{"formula": "MnTa2Ti2", "sg": "Fmmm", "xc": "HSE06", "V/N [A^3/atom]": 16}
{"formula": "Rb2CsAt3", "sg": "P-3m1", "case": "biaxially strained by +1% in the (0001) plane", "xc": "AM05", "theoretical lowest direct bandgap [eV]": 3.071}